{"formula": "K3Ta(O2)4", "sg": "I-42m, no. 121", "xc": "r²SCAN", "magnetic moment [μB per atom]": 0.00}